compound & space group & expt. & method & remark & result \\
\hline
AlCu$_{2}$Mn$_{2}$Zn & C2/m & - & r2SCAN & - & maximum local moment m$_{max}$ 4.03 μ_B; saturation magnetic polarisation J$_{s}$ 0.00 T; absolute spin polarisation at the Fermi level 0.00 %; energy by which FM order is favored over the best competing order -91 meV per magnetic atom \\
CoNi$_{5}$Si$_{4}$ & P2$_{1}$/m & - & r2SCAN & the magnetic order is undecided & maximum local moment m$_{max}$ 0.58 μ_B; saturation magnetic polarisation J$_{s}$ 0.00 T; absolute spin polarisation at the Fermi level 0.00 %; energy by which FM order is favored over the best competing order -4 meV per magnetic atom \\
CoCu$_{6}$Pd & Fm-3m & - & r2SCAN & - & maximum local moment m$_{max}$ 1.90 μ_B; saturation magnetic polarisation J$_{s}$ 0.00 T; absolute spin polarisation at the Fermi level 0.00 %; energy by which FM order is favored over the best competing order -6 meV per magnetic atom \\
Br$_{4}$FFeSc$_{4}$ & P4$_{2}$/nnm & - & r2SCAN+U & - & maximum local moment m$_{max}$ 2.40 μ_B; saturation magnetic polarisation J$_{s}$ 0.00 T; energy by which FM order is favored over the best competing order -12.2 meV per magnetic atom \\
BCoO$_{6}$W & C2/m & - & r2SCAN+U & the magnetic order is undecided & maximum local moment m$_{max}$ 2.80 μ_B; saturation magnetic polarisation J$_{s}$ 0.00 T \\
NbO$_{2}$Sr & P-1 & - & r2SCAN & - & maximum local moment m$_{max}$ 0.02 μ_B; saturation magnetic polarisation J$_{s}$ 0.01 T; absolute spin polarisation at the Fermi level 28 % \\
FeGeSi & P4/nmm & - & r2SCAN & - & maximum local moment m$_{max}$ 1.08 μ_B; saturation magnetic polarisation J$_{s}$ 0.00 T; absolute spin polarisation at the Fermi level 0.00 %; energy by which FM order is favored over the best competing order -28 meV per magnetic atom \\
CCr$_{6}$ & C2/m & - & r2SCAN & - & maximum local moment m$_{max}$ 2.78 μ_B; saturation magnetic polarisation J$_{s}$ 0.27 T; absolute spin polarisation at the Fermi level 44 % \\
FeN & F-43m & - & r2SCAN & - & maximum local moment m$_{max}$ 3.18 μ_B; saturation magnetic polarisation J$_{s}$ 0.00 T; energy by which FM order is favored over the best competing order -261.2 meV per magnetic atom \\
Fe$_{4}$N & P-4m2 & Fe4N (γ' antiperovskite, Pm-3m): ordered moment 2.01 μB (for Fe, face-centre site Fe II); Fe4N (γ', Pm-3m): saturation magnetisation 1.8 T & r2SCAN & - & maximum local moment m$_{max}$ 2.81 μ_B; saturation magnetic polarisation J$_{s}$ 0.00 T; absolute spin polarisation at the Fermi level 0.00 %; energy by which FM order is favored over the best competing order -44 meV per magnetic atom \\
Co$_{4}$Fe$_{3}$Sn & P4/mmm & - & r2SCAN & - & maximum local moment m$_{max}$ 3.16 μ_B; saturation magnetic polarisation J$_{s}$ 1.86 T; absolute spin polarisation at the Fermi level 20 %; energy by which FM order is favored over the best competing order 187 meV per magnetic atom \\
BaCoO$_{4}$Pt & Cm & - & r2SCAN+U & - & maximum local moment m$_{max}$ 2.43 μ_B; saturation magnetic polarisation J$_{s}$ 0.00 T; energy by which FM order is favored over the best competing order -51 meV per magnetic atom \\
Mn$_{2}$Sc$_{2}$Se$_{5}$ & I4/mmm & - & r2SCAN+rVV10 & the magnetic order is undecided & maximum local moment m$_{max}$ 4.20 μ_B; saturation magnetic polarisation J$_{s}$ 0.03 T; absolute spin polarisation at the Fermi level 43 %; energy by which FM order is favored over the best competing order -9 meV per magnetic atom \\
Mo2Fe3Si & P63/mmc & - & r2SCAN & - & maximum local moment m$_{max}$ 2.48 μ_B; saturation magnetic polarisation J$_{s}$ 1.13 T; absolute spin polarisation at the Fermi level 9 %; energy by which FM order is favored over the best competing order 15 meV per magnetic atom \\
CrTa5N3 & Cm & - & r2SCAN & - & maximum local moment m$_{max}$ 2.07 μ_B; saturation magnetic polarisation J$_{s}$ 0.00 T; absolute spin polarisation at the Fermi level 0.00 %; energy by which FM order is favored over the best competing order -16 meV per magnetic atom \\
GaO$_{4}$Ru & P2$_{1}$2$_{1}$2 & - & HSE06 & - & maximum local moment m$_{max}$ 1.51 μ_B; saturation magnetic polarisation J$_{s}$ 0.00 T; energy by which FM order is favored over the best competing order -160 meV per magnetic atom \\
C$_{4}$CoTi$_{4}$ & P4/nmm & - & PBEsol & the magnetic order is undecided & maximum local moment m$_{max}$ 1.41 μ_B; saturation magnetic polarisation J$_{s}$ 0.19 T; absolute spin polarisation at the Fermi level 18 %; energy by which FM order is favored over the best competing order 1 meV per magnetic atom \\
CuO$_{4}$V & P2$_{1}$/m & - & r2SCAN+U & - & maximum local moment m$_{max}$ 0.99 μ_B; saturation magnetic polarisation J$_{s}$ 0.00 T; energy by which FM order is favored over the best competing order -3.7 meV per magnetic atom \\
V3In2Sn5 & P6/mmm & - & r2SCAN & the magnetic order is undecided & maximum local moment m$_{max}$ 1.22 μ_B; saturation magnetic polarisation J$_{s}$ 0.03 T; absolute spin polarisation at the Fermi level 5 %; energy by which FM order is favored over the best competing order -10 meV per magnetic atom \\
HfFeP & P-62m & - & r2SCAN & - & maximum local moment m$_{max}$ 1.99 μ_B; saturation magnetic polarisation J$_{s}$ 0.00 T; absolute spin polarisation at the Fermi level 0.00 %; energy by which FM order is favored over the best competing order -65 meV per magnetic atom \\
CuNiO$_{3}$ & P2$_{1}$/m & - & r2SCAN & - & maximum local moment m$_{max}$ 0.55 μ_B; saturation magnetic polarisation J$_{s}$ 0.00 T; energy by which FM order is favored over the best competing order -17 meV per magnetic atom \\
GdGaO2 & R-3m & - & r2SCAN & the magnetic order is undecided & maximum local moment m$_{max}$ 6.82 μ_B; saturation magnetic polarisation J$_{s}$ 0.00 T; absolute spin polarisation at the Fermi level 0.00 %; energy by which FM order is favored over the best competing order -3 meV per magnetic atom \\
Fe2MoO6 & Pm & - & r2SCAN+U & - & maximum local moment m$_{max}$ 3.84 μ_B; saturation magnetic polarisation J$_{s}$ 0.00 T; energy by which FM order is favored over the best competing order -200.2 meV per magnetic atom \\
NbO$_{6}$V$_{2}$ & C2/m & - & r2SCAN+U & - & maximum local moment m$_{max}$ 1.46 μ_B; energy by which FM order is favored over the best competing order -5 meV per magnetic atom \\